Calculations on a B atom (in BCl2; bonded to 2 Cl, and to Ge of the surface) of reacted BCl3 (split into BCl2 (on Ge) and Cl (on Ge)) on bare Ge(100), with buckled dimers (p(2×2)) (coverage 0.78 per nm²) with r2SCAN+rVV10 (remark: other products may be lower) yield a bond length d(B-Cl) of 1.74 Å, a B–Ge(surf) bond length of 2.05 Å and a z coordinate relative to the highest non-hydrogen atom of the slab without adsorbate of 1.5 Å.